Simulation summary

compound, space group, method, result
ZrTaFe, "Imma, No. 74", r2SCAN, Zr-4d N(EF) per eV per Zr atom 0.60; Ta-5d N(EF) per eV per Ta atom 0.48; Fe-3d N(EF) per eV per Fe atom 0.43
SrPtP₂, "P2/m, No. 10", r2SCAN, Sr-4d N(EF) per eV per Sr atom 0.085; Pt-5d N(EF) per eV per Pt atom 0.035; P-3p N(EF) per eV per P atom 0.054
ScHf₃Ni₄, "Pm, No. 6", r2SCAN, Sc-3d N(EF) per eV per Sc atom 0.71; Hf-5d N(EF) per eV per Hf atom 0.84; Ni-3d N(EF) per eV per Ni atom 0.28
Fe₂RuGa, "P4/mmm, No. 123", r2SCAN, Fe-3d N(EF) per eV per Fe atom 0.37; Ru-4d N(EF) per eV per Ru atom 0.77; Ga-4s N(EF) per eV per Ga atom 0.053; Ga-4p N(EF) per eV per Ga atom 0.15
CaAgGa₂, "Pnma, No. 62", r2SCAN, Ca-3d N(EF) per eV per Ca atom 0.31; Ag-4d N(EF) per eV per Ag atom 0.056; Ga-4s N(EF) per eV per Ga atom 0.027; Ga-4p N(EF) per eV per Ga atom 0.40
YbAmO₄, "R3̄m, No. 166", r2SCAN, Yb-5d N(EF) per eV per Yb atom 0.013; Yb-4f N(EF) per eV per Yb atom 0.065; Am-6d N(EF) per eV per Am atom 0.012; Am-5f N(EF) per eV per Am atom 0.86; O-2p N(EF) per eV per O atom 0.16
EuMg2, P63/mmc, r2SCAN, Eu-5d N(EF) per eV per Eu atom 0.94; Eu-4f N(EF) per eV per Eu atom 0.29
LaMg₃, "Fm3̄m, No. 225", r2SCAN, La-5d N(EF) per eV per La atom 1.02; La-4f N(EF) per eV per La atom 0.12
Ti₃CoN, "Cmcm, No. 63", r2SCAN, Ti-3d N(EF) per eV per Ti atom 0.49; Co-3d N(EF) per eV per Co atom 0.44; N-2p N(EF) per eV per N atom 0.027
SrYCu₁₀, "Pmmm, No. 47", r2SCAN, Sr-4d N(EF) per eV per Sr atom 0.57; Y-4d N(EF) per eV per Y atom 1.00; Cu-3d N(EF) per eV per Cu atom 0.13
Mn₂VSi, "Fm3̄m, No. 225", r2SCAN, Mn-3d N(EF) per eV per Mn atom 0.80; V-3d N(EF) per eV per V atom 0.034; Si-3p N(EF) per eV per Si atom 0.019
Ca₂PtP₂, "C2/m, No. 12", r2SCAN, Ca-3d N(EF) per eV per Ca atom 0.16; Pt-5d N(EF) per eV per Pt atom 0.31; P-3p N(EF) per eV per P atom 0.29